Calculated properties

Within DFT (PBEsol), antisite disorder in Ni2Al3 [P-3m1] (long-range order parameter 0.00, where 1 is ordered and 0 random) (remark: the lattice partly rebuilt itself on relaxing; a cell changed shape, which a film might not allow) is found to have a typical dNN(Ni–Ni) of 2.49 Å, a typical dNN(Ni→Al) of 2.36 Å and a typical dNN(Al–Al) of 2.65 Å.